EAM (force field) run on TaPd (space group P4/nmm), (110) surface, 11.6 Å film finished: γ_surf = 1.70 J/m^2
r2SCAN meta-GGA run on cubic TiMnFe4 (space group F-43m), neutral V_Ti defect, 24-site supercell (remark: doubtful) finished: electronic DOS in a window of about ±0.4 eV centered on the Fermi energy = 0.712 states/eV per atom, spin polarisation in the vicinity of the Fermi level = -33.55 %, net μ_spin per cell = 51.25 μ_B, largest on-site spin moment = 3.795 μ_B
HSE06 hybrid DFT run on tetragonal Cs2CaI4 (100) (space group I4/mmm), 12.1 Å thin film finished: E_vac − E_CBM = 1.55 eV
PBEsol+DMFT run on monoclinic SrLaFeSnO6 (space group Pc) (remark: not the ground state) finished: largest screened d-shell local moment in the paramagnetic phase = 4.697 μ_B, max. instantaneous d moment = 4.726 μ_B
r2SCAN meta-GGA run on Ti3Mo2Co (space group P4/mmm), neutral Ti-on-Co antisite, 24-atom cell, from the pure elements (remark: doubtful) finished: formation energy = 1.16 eV
HSE06 hybrid DFT run on orthorhombic Zr3GaO (100) (space group Cmcm), 5.2 Å thin film finished: electronic DOS in a window of about ±0.2 eV centered on the Fermi energy = 0.693 states/eV per atom
MACE-MPA-0 (machine-learned potential) run on tetragonal VW2Ge3Si3 (110) (space group I4mm), 4.6 Å thin film finished: γ_surf = 1.36 J/m^2
DFT (PBEsol) run on hexagonal Fe6SiGe2 (10-10) (space group P-62m), 11.2 Å thin film finished: electronic DOS in a window of about ±0.2 eV centered on the Fermi energy = 0.765 states/eV per atom, spin polarisation in the vicinity of the Fermi level = -58.74 %, largest on-site spin moment = 2.502 μ_B
DFT-LDA run on SrLaAuSTe2 (space group Cmcm), (010) surface, 21.6 Å film finished: ionisation energy = 3.92 eV
r2SCAN meta-GGA run on Ti2Se (space group C2/m) finished: unit cell dimension a = 13.86 Å, b lattice parameter = 3.449 Å, unit-cell parameter c = 9.117 Å, crystallographic density D_x = 5.326 g/cm3, mean nearest-neighbour (NN) spacing = 2.609 Å, angle β between the conventional lattice vectors a and c = 90.97 degrees
DFT (PBEsol) run on monoclinic MgHg4STeSe3 (space group Pm) finished: cell volume per atom = 28.9 Å³ per atom
HSE12s run on orthorhombic HfRhAs (001) (space group Pnma), 11.3 Å thin film (remark: doubtful: it includes the strain energy of another functional's geometry) finished: γ_surf = 2.33 J/m^2
rVV10 run on monoclinic Hf2Sn2S5Se3 (space group Pm) finished: bulk modulus = 35 GPa
HSE06 hybrid DFT run on monoclinic Cu5Pd3Sn3 (space group Cm) (remark: doubtful: the cell and its end members may not have kept one structure) finished: ΔH_mix relative to Pd8Sn3 (C2/m) and Cu8Sn3 (C2/m) = -79.31 meV/atom
r2SCAN+rVV10 run on tetragonal K2TiNbO6 (space group P4mm) finished: electronic DOS in a window of about ±0.4 eV centered on the Fermi energy = 0.336 states/eV per atom, spin polarisation in the vicinity of the Fermi level = -64.11 %, largest on-site spin moment = 0.340 μ_B
DFT (PBEsol) run on CaLa2InO (space group P4/mmm), neutral In-on-La antisite, 30-atom cell finished: electronic DOS in a window of about ±0.4 eV centered on the Fermi energy = 0.605 states/eV per atom